Simulation summary

crystal & case & method & remark & result \\
\hline
amorphous In-Ga-Zn-O (In:Ga:Zn = 1:1:2) & O atom (bonded to 1 In, 1 Ga and 1 Zn; 3.48 Å from the defect) at interstitial H (charge +1; as a hydroxyl; nearest metals Zn at 2.3 Å, Zn at 2.4 Å, Ga at 2.8 Å, Zn at 3.1 Å and Ga at 3.2 Å) & LAK on r²SCAN geometries & such values missed their lab check; a learned potential made the glass & NQCC C_Q for ¹⁷O 4.56 MHz \\
β-Si$_3$N$_4$(0001) functionalized with NH$_2$ at 6.0/nm² and NH at 6.0/nm² & band of the rock of NH2 bonded to Si (one mode per cell) at the reacting site after the step N-H* + HfCl4 → N-HfCl3* + HCl, 1.5 nm² cell & rev-vdW-DF2 & not checked against measurements; the product may have lower forms; less sure, as it couples to atoms that were held & per-cell infrared absorption intensity for light polarized normal to the surface 0.8 km/mol \\
zinc-blende SiGe & chromium interstitial defect, an ordered alloy, charge +1, spin 5/2, about Td symmetry, nucleus: Ge with 4 Si at 2.39 to 2.40 Å, 4.9 Å from the atom with the most spin, mean of 4 alike & HSE06 & the isotropic part lacks core polarization & smallest-magnitude principal value of the ⁷³Ge hyperfine tensor -1.91 MHz; germanium-73 hyperfine tensor eigenvalue with the middle absolute value -1.91 MHz; principal ⁷³Ge HFCC of greatest magnitude -2.13 MHz \\
hydroxylated monoclinic HfO$_2$($\bar{1}$11) with 2.3×10¹⁴ cm⁻² terminal and 2.3×10¹⁴ cm⁻² bridging OH groups & reaction CoCp(CO)2 → Co(C5H5)(CO)* + CO (neutral ligand's displacement), 1.31 nm² cell & rev-vdW-DF2//r²SCAN+rVV10 & not checked against measurements; a spin crossing wasn't calculated; the barrier may be largely the molecule's release from another site & overall energy barrier including desorption (largest rise from any state to a later one) 1.71 eV \\
amorphous In-Ga-Zn-O (In:Ga:Zn = 5:1:6) & O vacancy with one H 4.0 Å away (charge 0; as H on metal; the missing O was bonded to 4 Zn; the metals nearest to the vacant site are Zn at 1.7 Å, Zn at 1.9 Å, Zn at 2.0 Å, In at 2.5 Å and Zn at 3.2 Å) & LAK on r²SCAN geometries & not checked against measurements; a learned potential made the glass; it may ionize in a larger cell; this form is never the stable one in HSE06 & square root of the second central moment of the full EPR spectrum due to In, Ga and H hyperfine interactions 17.2 mT; standard deviation of the complete electron paramagnetic resonance line shape from hyperfine coupling to all indium, gallium and hydrogen nuclei but the single largest contributor 13.6 mT; spin delocalization (participation ratio, fraction of the ~160-atom cell) 0.077 \\
monoclinic gallium(III) oxide & bismuth substitutional on gallium, octahedral Ga site, neutral, 1e20 defects/cm³, averaged over directions & r²SCAN + T-matrix and Boltzmann transport & this method missed its lab check & phonon thermal conductivity k$_{ph}$ at room temperature for a Casimir length of 20 nm 5.02 W/mK; phonon thermal conductivity k$_{ph}$ at room temperature for a Casimir length of 100 nm 7.17 W/mK; phonon thermal conductivity k$_{ph}$ at room temperature for a Casimir length of 1000 nm 9.75 W/mK \\
ligand-anion loss from Pt(NH$_2$)(acac) by dissociative electron attachment in the gas phase, forming acac⁻ and neutral Pt(NH$_2$) & acac: acetylacetonato & B2GP-PLYP-D3(BJ)//ωB97X-D3(BJ) & not checked against measurements & thermochemical threshold at 0 K 0.86 eV \\
elementary step Si$_2$H$_6$* → SiH$_3$SiH$_2$* + H* on NiSi$_2$(111) (Si termination) with CO pre-adsorbed at 7.8 per nm² & 1.15 nm² cell & rev-vdW-DF2 & this method missed its lab check on clean surfaces' barriers; the surface itself rearranges; the layer rearranges into a lower form than its reference; the layer has a lower arrangement that the search missed; counts from the reactant's rearranged layer; the top may be too high, as its layer is in a higher form than the reactant's; the layer is metastable; only an estimate, as no saddle converged & activation energy from the adsorbed reactant 0.60 eV \\
adsorbate-free W(110) & band of the skeletal bend at C bonded to O, Ru and two W (mixed with the symmetric Ru-C stretch of CH2 bonded to C and Ru; 2 modes per cell) at the reacting site after the step Ru(dmbd)(CO)3 → Ru(dmbd)(CO)2* + CO* (dmbd = 2,3-dimethylbutadiene), 1.1 nm² cell & PBEsol & such values missed their lab check in r2SCAN+rVV10; the product may have lower forms & harmonic band position averaged over modes with intensities as weights 381 cm^-1 \\
adsorbed NH on CoAl(110) (mixed Al/Co termination, Al precoverage 14.3 nm⁻²) & 0.91 nm² cell & optB88-vdW//rev-vdW-DF2 & the same calculation in rev-vdW-DF2 missed its lab check on clean surfaces & formation energy w.r.t. NH$_3$(g) + H$_2$(g) -1.46 eV; adsorption energy relative to that on the clean surface (positive = destabilized) -0.91 eV \\
ionization of [Ge(C$_2$O$_4$)$_2$(H$_2$O)$_2$] in water to its conjugate base [Ge(C$_2$O$_4$)$_2$(OH)(H$_2$O)]⁻ and H⁺ & ligand, in any protonation state: oxalate & r²SCAN-D4/SMD//B3LYP-D4 with no outer waters and a literature proton hydration energy & the same calculation in ωB97M-V/SMD missed its lab check; the method's mean absolute error on like measurements is 4.0 log units & acid dissociation constant (pKa) at 25 °C -8.8 \\
a Si vacancy with added 2 H near the interface of nitrided SiO2 on 4H-SiC(11-20) & 2.2 Å into the 4H-SiC from interface 1 & HSE06 & one site in one model; the defect moves or rebonds away from this site; includes a wider rearrangement of the stack; not checked against measurements & binding energy (positive if bound) relative to 2 separate atoms of interstitial H 6.8 Å into the 4H-SiC (Fermi level at the VBM of 4H-SiC) 2.90 eV; binding energy (positive if bound) relative to 2 separate atoms of interstitial H 6.8 Å into the 4H-SiC (Fermi level at mid-gap of 4H-SiC) 7.41 eV \\
H$_2$* on Al-terminated Al$_3$Ti(110) precovered by N(CH$_3$)$_2$* at 3.6 nm⁻² & 1.4 nm² cell & rev-vdW-DF2 & this method missed its lab check on clean surfaces & adsorption energy E$_{ads}$ (negative = bound) -0.08 eV; adsorption energy relative to that on the clean surface (positive = destabilized) -0.02 eV \\
reaction Rh(acac)(cod)* → Rh(cod)* + acac* on Rh(111) precovered with 4.5 C2H5 per nm² & 1.57 nm² cell, acac: acetylacetonate, cod: 1,5-cyclooctadiene & harmonic transition-state theory on optB88-vdW//rev-vdW-DF2 & the same calculation in rev-vdW-DF2 missed its lab check on clean surfaces' barriers; the barrier may be too high, as the path starts above the reactants' lowest state; may be too fast, as any rise to the separated fragments isn't counted & log10(k$_f$/s⁻¹) at 200 °C -7.4; log10(k$_f$/s⁻¹) at 300 °C -4.3; log10(k$_f$/s⁻¹) at 400 °C -2.1; log10 of the reactive sticking probability at 300 °C, assuming no blocking by the layer -13.5 \\
bare α-Al$_2$O$_3$ (0001) substrate & Cl atom (in C2H6ClSi; bonded to Si) of reacted SiMe2Cl2 (split into C2H6ClSi (on O) and Cl (on Al)), coverage 0.73 per nm² & PBEsol ΔSCF on r²SCAN+rVV10 geometries & not checked against measurements; other products may be lower & core-level Cl 2p3/2 binding-energy shift (relative to Cl bonded to Si in gaseous SiMe2Cl2) -1.51 eV \\
Ge-substituted Zn$_2$SnO$_4$ (P$_{4122}$) (3.12% Zn-site substitution, [Ge] = 7.7×10²⁰ cm⁻³) & periodic array of neutral dopants, site beside 6 O, at the undoped r2SCAN lattice, site symmetry 2, no spin-orbit coupling & TASK on r²SCAN geometries & not checked against measurements; another form is close in energy, and other methods may prefer it & doping-induced shift of the lowest VBM-derived level -0.480 eV; spectral weight of the lowest sublevel of the split valence band edge 7 %; energy of the second-lowest VBM-derived level in the doped crystal relative to the undoped VBM 0.001 eV; spectral weight w of the second-lowest-lying state split from the VB edge 80 % \\